Computed values

Task: estimate the TASK result for an O dangling bond (backed by two Hf) near the interface of amorphous HfO2 on monolayer WSe2 (1.5 Å into the amorphous HfO2 from interface 1) (remark: one site in one model; shallow levels aren't counted; a metastable neutral radical may be missing).
Answer: stable charge state q for all Fermi levels in the gap of the WSe2 monolayer -1 e